{"formula": "amorphous mixed oxide of indium, gallium and zinc in the atomic proportions 3:2:1", "case": "In atom (bonded to 6 O at 2.14 to 2.28 Å), defect-free, melt-quenched sample 6", "xc": "r²SCAN with semicore states", "remark": "such values missed their lab check, which had only other elements; a learned potential made the glass", "¹¹⁵In NMR quadrupolar coupling parameter C_Q [MHz]": 177}
{"formula": "amorphous mixed oxide of indium, gallium and zinc in the atomic proportions 2:3:1", "case": "In atom (bonded to 4 O and 1 H; to 6 O without the defect; 2.26 Å from the defect) at an O vacancy holding two H (charge +2; as one H on metal and a hydroxyl; the missing O was bonded to 2 In and 2 Ga; nearest metals Ga at 1.9 Å, Ga at 2.4 Å, In at 2.5 Å, In at 3.0 Å and In at 3.4 Å)", "xc": "HSE06 on r²SCAN geometries", "remark": "such values missed their lab check, which had only other elements; a learned potential made the glass", "¹¹⁵In NMR quadrupolar coupling parameter C_Q [MHz]": -140}
{"formula": "amorphous In-Ga oxide (In:Ga = 1:1)", "case": "In atom (bonded to 5 O; 3.53 Å from the defect) at an O vacancy holding two H (charge +2; as one H on metal and a hydroxyl; the missing O was bonded to 3 Ga; nearest metals Ga at 1.9 Å, Ga at 2.0 Å, Ga at 2.4 Å, In at 3.3 Å and Ga at 3.3 Å)", "xc": "LAK on r²SCAN geometries", "remark": "such values missed their lab check, which had only other elements; a learned potential made the glass; the sign means little, as η is near 1", "¹¹⁵In NMR quadrupolar coupling parameter C_Q [MHz]": -232}
{"formula": "a-In2O3", "case": "In atom (neighbours O at 2.10, 2.12, 2.13 and 2.23 Å; H at 1.84 Å; nearest metal In at 3.14 Å; 1.84 Å from the defect) at interstitial H (charge -1; as H on metal; nearest metals In at 1.8 Å, In at 2.0 Å, In at 3.1 Å, In at 3.2 Å and In at 3.2 Å)", "xc": "LAK on r²SCAN geometries", "remark": "such values missed their lab check, which had only other elements; a learned potential made the glass; usually not the lowest form at this charge", "¹¹⁵In NMR quadrupolar coupling parameter C_Q [MHz]": 267, "EFG asymmetry parameter η": 0.53}
{"formula": "In-Ga-O in the amorphous phase (In:Ga at. ratio 2:1)", "case": "In atom (neighbours O at 2.03, 2.04, 2.08, 2.25 and 2.27 Å; nearest metal In at 3.14 Å; 2.27 Å from the defect) at an O vacancy (charge +2; the missing O was bonded to 4 In; nearest metals In at 2.3 Å, In at 2.3 Å, In at 2.5 Å, In at 2.7 Å and Ga at 3.8 Å)", "xc": "LAK on r²SCAN geometries", "remark": "such values missed their lab check, which had only other elements; a learned potential made the glass", "¹¹⁵In NMR quadrupolar coupling parameter C_Q [MHz]": -339, "EFG asymmetry parameter η": 0.38}
{"formula": "amorphous mixed oxide of indium, gallium and zinc in the atomic proportions 4:1:1", "case": "In atom (bonded to 5 O; 3.59 Å from the defect) at an O vacancy with one H 2.9 Å away (charge -1; as H on metal; the missing O was bonded to 3 In and 1 Zn; the metals nearest to the vacant site are In at 1.9 Å, In at 2.1 Å, Zn at 2.2 Å, In at 2.2 Å and In at 3.6 Å)", "xc": "HSE06 on r²SCAN geometries", "remark": "such values missed their lab check, which had only other elements; a learned potential made the glass; it may ionize in a larger cell; metals trap two of the electrons, and in HSE06 such forms are almost never as stable as charge +1", "¹¹⁵In NMR quadrupolar coupling parameter C_Q [MHz]": 95}
{"formula": "In-Zn-O in the amorphous phase (In:Zn at. ratio 2:1)", "case": "In atom (bonded to 5 O and 1 H; to 6 O without the defect; 2.40 Å from the defect) at an O vacancy holding two H (charge 0; as two H on metals; the missing O was bonded to 4 In; nearest metals In at 1.7 Å, In at 2.4 Å, In at 2.4 Å, In at 2.8 Å and Zn at 3.7 Å)", "xc": "LAK on r²SCAN geometries", "remark": "such values missed their lab check, which had only other elements; a learned potential made the glass; includes a lasting rearrangement of the glass", "¹¹⁵In NMR quadrupolar coupling parameter C_Q [MHz]": -88}
{"formula": "In-Zn-O in the amorphous phase (In:Zn at. ratio 1:3)", "case": "In atom (bonded to 6 O; 3.00 Å from the defect) at interstitial H (charge +1; as a hydroxyl; nearest metals Zn at 2.3 Å, Zn at 2.5 Å, In at 2.8 Å, In at 2.8 Å and In at 3.0 Å)", "xc": "LAK on r²SCAN geometries", "remark": "such values missed their lab check, which had only other elements; a learned potential made the glass; includes a lasting rearrangement of the glass", "¹¹⁵In NMR quadrupolar coupling parameter C_Q [MHz]": 270}
{"formula": "amorphous In-Zn oxide (In:Zn = 1:1)", "case": "In atom (bonded to 5 O at 2.02 to 2.23 Å), defect-free, quenched sample 6", "xc": "LAK on r²SCAN geometries", "remark": "such values missed their lab check, which had only other elements; a learned potential made the glass", "¹¹⁵In NMR quadrupolar coupling parameter C_Q [MHz]": -323}
{"formula": "In-Zn-O in the amorphous phase (In:Zn at. ratio 1:2)", "case": "In atom (bonded to 5 O; to 6 O without the defect; 3.80 Å from the defect) at interstitial H (charge -1; as H on metal; nearest metals Zn at 1.7 Å, Zn at 1.8 Å, In at 2.9 Å, Zn at 3.0 Å and Zn at 3.2 Å)", "xc": "LAK on r²SCAN geometries", "remark": "such values missed their lab check, which had only other elements; a learned potential made the glass; usually not the lowest form at this charge", "¹¹⁵In NMR quadrupolar coupling parameter C_Q [MHz]": 138}
{"formula": "amorphous mixed oxide of indium, gallium and zinc in the atomic proportions 3:1:1", "case": "In atom (bonded to 6 O; 3.41 Å from the defect) at interstitial H (charge -1; as a hydroxyl; nearest metals Zn at 2.4 Å, In at 2.6 Å, Ga at 2.6 Å, In at 2.7 Å and In at 2.9 Å)", "xc": "HSE06 on r²SCAN geometries", "remark": "such values missed their lab check, which had only other elements; a learned potential made the glass; metals trap two of the electrons, and in HSE06 such forms are almost never as stable as charge +1; includes a lasting rearrangement of the glass", "¹¹⁵In NMR quadrupolar coupling parameter C_Q [MHz]": 355}
{"formula": "amorphous InGaZnO4 (cooled at 270 K/ps)", "case": "In atom (neighbours O at 2.07, 2.13, 2.15, 2.17 and 2.17 Å; nearest metal Ga at 3.08 Å; 3.81 Å from the defect) at interstitial H (charge +1; as a hydroxyl; nearest metals Zn at 2.6 Å, In at 2.6 Å, In at 2.7 Å, Zn at 2.9 Å and Ga at 3.2 Å)", "xc": "LAK on r²SCAN geometries", "remark": "such values missed their lab check, which had only other elements; a learned potential made the glass; includes a lasting rearrangement of the glass", "¹¹⁵In NMR quadrupolar coupling parameter C_Q [MHz]": 167, "EFG asymmetry parameter η": 0.25}